Formula	System	Functional	Shortest bond from the adsorbed In to the surface's P [Å]	Hirshfeld charge of the adsorbed In atom [e]	Hirshfeld charge of the adsorbed Cl atom [e]
H-capped (2×2) GaP(001)	reaction InCl(g) → InCl* (adsorption of a growth species), one H on each dimer, 1.18 nm² cell	r2SCAN+rVV10	2.87	0.24	-0.28